DFT results

Within r2SCAN+rVV10, CuFeI3 (C2221) is found to have a magnetization M of 0.00 μB/atom.

Within r2SCAN, Ag3AsBa3Sb2 (R32) is found to have a magnetization M of 0.00 μB/atom.

Within HSE06, sodium beryllium aluminum phosphide (NaBeAlP2) (P3m1) is found to have a magnetization M of 0.00 μB/atom.

barium rhodium tantalum selenide (Ba2RhTaSe6) (P-3m1) was studied in r2SCAN+rVV10, where its magnetization M equals 0.00 μB/atom.

BiMg2O6P (Cmcm) was studied in HSEsol, where its magnetization M equals 0.00 μB/atom.

CoFLi2O4P (Pnma) was studied in r2SCAN+U+rVV10, where its magnetization M equals 0.00 μB/atom.

silver copper zirconium fluoride (AgCuZr2F11) (Cmmm) was studied in r2SCAN, where its magnetization M equals 0.00 μB/atom.

titanium manganese germanide (TiMn6Ge6) (P-62m) was studied in r2SCAN, where its magnetization M equals 1.55 μB/atom.

Within r2SCAN, LiBaBr3 (Ama2) is found to have a magnetization M of 0.00 μB/atom.

YbYAs (I4/mmm) was studied in r2SCAN+rVV10, where its magnetization M equals 0.00 μB/atom.

Within r2SCAN+rVV10, NaLi2Bi (Fm-3m) is found to have a magnetization M of 0.00 μB/atom.

Within r2SCAN+rVV10, Cl2Se2Ta (P-1) is found to have a magnetization M of 0.00 μB/atom.

Within r2SCAN, TaRe3Al4 (P4mm) is found to have a magnetization M of 0.00 μB/atom.

Within PBE, calcium zinc germanide (CaZnGe) (P63/mmc) is found to have a magnetization M of 0.00 μB/atom.

Within r2SCAN, the Ir-Be compound IrBe2 (P-62m) is found to have a magnetization M of 0.00 μB/atom.

Within r2SCAN, lutetium hafnium tantalum oxide (LuHf2TaO8) (P2/c) is found to have a magnetization M of 0.00 μB/atom.